DFT results

r2SCAN predicts that interstitial O in amorphous InGaZnO4 of low density (4.75 g/cm³) (charge -1, with O bonded to Ga at 1.91 Å, In at 2.27 Å) (remark: a learned potential made the glass) has a net Bader charge of that oxygen atom of -0.77 e.